Q: What does RPBE give for P at the Σ11 (113)[1-10] symmetric tilt grain boundary in bcc Mo (one solute atom per 0.99 nm²) (remark: the same calculation in r2SCAN missed its lab check)?
A: The segregation energy at the most stable site, relative to a substitutional site in bulk Mo (negative = favorable segregation) is -2.02 eV.